Simulation summary

## CsRbK2Br4 [P2/m], on the lattice of CsRbK2Cl4
DFT-PBEsol results
remark: without LO-TO splitting
highest zone-center phonon: 160 cm-1

## Sr2NbO4 [I4/mmm]
MACE-MPA-0 (machine-learned potential) results
remark: without LO-TO splitting
highest zone-center phonon: 556 cm-1